We ran r2SCAN+rVV10 on Cs2Na3Sc15In12Te32 in R-3m and found that its net spin moment is 0.00 μB/atom.